{"compound": "amorphous InGaZnO4 of low density (4.75 g/cm³)", "system": "O atom (bonded to 1 In and 2 Ga at 1.81 to 2.08 Å), defect-free, quenched sample 4", "method": "LAK on r²SCAN geometries", "remark": "such values missed their lab check; a learned potential made the glass", "¹⁷O QCC (C_Q) [MHz]": 3.67}